Simulation summary

pristine copper (111) substrate, Mo atom (bonded to 4 N) of intact adsorbed Mo(NtBu)2(NMe2)2, at a coverage of 0.67/nm²; r2SCAN+rVV10; shortest Mo–N bond length 1.75 Å; longest Mo–N bond 2.07 Å; height above the topmost non-hydrogen atom of the adsorbate-free surface 2.7 Å
HfO<sub>2</sub> (amorphous, 6.7 surface OH per nm²), Mo atom (bonded to 4 N, and to 2 O of the surface) of intact adsorbed Mo(NMe2)4, at a coverage of 0.84/nm²; r2SCAN+rVV10 (remark: one small patch, and a learned potential made the glass; a lower magnetic state wasn't used; at best metastable, as a reacted form is lower); shortest Mo–N bond length 1.95 Å; longest Mo–N bond 2.22 Å; shortest Mo–O bond length to the surface 2.19 Å; d<sub>max</sub>(Mo–O_surf) 2.31 Å; height above the topmost non-hydrogen atom of the adsorbate-free surface 0.4 Å